wurtzite-type AlN substituted with zinc on 6.25% of the cation sites and compensating nitrogen vacancies on 2.08% of the nitrogen sites, stress-free, one quasi-random Al45Zn3N47 cell, lowest unconstrained path found for polarization reversal in 48 formula units
functional: r2SCAN+rVV10
remark: not checked against measurements
ferroelectric switching energy barrier: 83.4 meV per formula unit

wurtzite Al0.67Sc0.33N in which Ca replaces 2.08% of the cations and O replaces 2.08% of the anions, stress-free, one quasi-random Al31Sc16CaN47O cell, uniform polarization reversal through the layered hexagonal structure
functional: DFT-PBEsol
remark: not checked against measurements
ferroelectric switching energy barrier: 57.3 meV per formula unit
ΔE(reversed − initial), same dopant site occupancy: 6.3 meV per formula unit
½ΔP on switching, c-axis component: 104.8 μC cm⁻²

Hf0.5Zr0.5O2 (Pca2₁) doped with Si at 6.25% of the cation sublattice, stress-free, one quasi-random Hf15Zr15Si2O64 cell, uniform polarization reversal with the polar and spacer layers swapping roles
functional: r2SCAN+rVV10
remark: not checked against measurements; another path to the same state is lower
ferroelectric switching energy barrier: 44.7 meV per formula unit

polar orthorhombic (Pca21) HfO2, (011) film at -1% biaxial strain, uniform polarization reversal with oxygen crossing the cation planes, through Pbcm
functional: r2SCAN+rVV10
remark: not checked against measurements
ferroelectric switching energy barrier: 168.5 meV per formula unit
½ΔP on switching, c-axis component: 67.2 μC cm⁻²
out-of-plane Ps: 47.9 μC cm⁻²

polar Pca2₁ phase of ZrO2 with 12.5 cat.% La and F on 6.25% of anion sites, stress-free, one quasi-random Zr28La4O60F4 cell, uniform polarization reversal through the tetragonal structure
functional: HSE06 on r2SCAN+rVV10 geometries
remark: not checked against measurements
ferroelectric switching energy barrier: 45.1 meV per formula unit

wurtzite AlN doped with 16.7% Gd on the cation sites, (0001) film at -2% biaxial strain, one quasi-random Al40Gd8N48 cell, uniform polarization reversal through the layered hexagonal structure
functional: r2SCAN+rVV10
remark: not checked against measurements
ferroelectric switching energy barrier: 552.9 meV per formula unit
ΔE(reversed − initial), same dopant site occupancy: 9.2 meV per formula unit

Co-substituted polar orthorhombic ZrO2 with Co on 6.25% of cation sites and 3.12% of the O sites vacant to compensate it, stress-free, one quasi-random Zr30Co2O62 cell, uniform polarization reversal through the tetragonal structure
functional: DFT-PBEsol
remark: not checked against measurements; probably an upper bound
ferroelectric switching energy barrier: 23.4 meV per formula unit

wurtzite AlN with B on 4.17% of the cation sites, (0001) film at -2% biaxial strain, one quasi-random Al46B2N48 cell, lowest unconstrained path found for polarization reversal in 48 formula units
functional: r2SCAN+rVV10
remark: not checked against measurements
ferroelectric switching energy barrier: 95.0 meV per formula unit

wurtzite Al0.75Sc0.25N doped with 2.08% Y on the cation sites, stress-free, one quasi-random Al35Sc12YN48 cell, lowest unconstrained path found for polarization reversal in 48 formula units
functional: DFT (LDA)
remark: not checked against measurements
ferroelectric switching energy barrier: 68.9 meV per formula unit

polar orthorhombic (Pca21) Hf0.5Zr0.5O2 with Mg on 6.25% of the cation sites and compensating vacancies on 3.12% of the O sites, stress-free, one quasi-random Hf15Zr15Mg2O62 cell, uniform polarization reversal with oxygen crossing the cation planes, through Pbcm
functional: HSE06 on r2SCAN+rVV10 geometries
remark: not checked against measurements
ferroelectric switching energy barrier: 180.6 meV per formula unit

wurtzite Al0.75Sc0.25N with Ga on 8.33% of the cation sites, (0001) film at +3% biaxial strain, one quasi-random Al32Sc12Ga4N48 cell, lowest unconstrained path found for polarization reversal in 48 formula units
functional: r2SCAN+rVV10
remark: not checked against measurements
ferroelectric switching energy barrier: 56.5 meV per formula unit

wurtzite GaN in which Be replaces 4.17% of the cations and O replaces 4.17% of the anions, stress-free, one quasi-random Ga46Be2N46O2 cell, uniform polarization reversal through the layered hexagonal structure
functional: r2SCAN+rVV10
remark: not checked against measurements
ferroelectric switching energy barrier: 465.4 meV per formula unit
ΔE(reversed − initial), same dopant site occupancy: 0.9 meV per formula unit
½ΔP on switching, c-axis component: 133.4 μC cm⁻²

wurtzite Al0.75Sc0.25N doped with 16.7% Ga on the cation sites, stress-free, one quasi-random Al28Sc12Ga8N48 cell, lowest unconstrained path found for polarization reversal in 48 formula units
functional: DFT-PBEsol
remark: not checked against measurements
ferroelectric switching energy barrier: 76.8 meV per formula unit

Sb-substituted polar orthorhombic ZrO2 with Sb on 18.8% of cation sites and 4.69% of the O sites vacant to compensate it, stress-free, one quasi-random Zr26Sb6O61 cell, lowest unconstrained path found for polarization reversal in 32 formula units
functional: DFT (LDA)
remark: not checked against measurements
ferroelectric switching energy barrier: 66.0 meV per formula unit

Ba-substituted polar orthorhombic HfO2 with Ba on 3.12% of cation sites and 1.56% of the O sites vacant to compensate it, (111) film at +1% biaxial strain, one quasi-random Hf31BaO63 cell, uniform polarization reversal through the tetragonal structure
functional: HSE06 on r2SCAN+rVV10 geometries
remark: not checked against measurements; the tetragonal structure is distorted
ferroelectric switching energy barrier: 72.6 meV per formula unit

wurtzite GaN in which Be replaces 2.08% of the cations and O replaces 2.08% of the anions, stress-free, one quasi-random Ga47BeN47O cell, lowest unconstrained path found for polarization reversal in 48 formula units
functional: r2SCAN+rVV10
remark: not checked against measurements
ferroelectric switching energy barrier: 119.3 meV per formula unit